Computed values

Q: What does r2SCAN+rVV10 give for VSb3Te8 (R-3m)?
A: The magnetic moment is 0.12 Bohr magnetons per atom.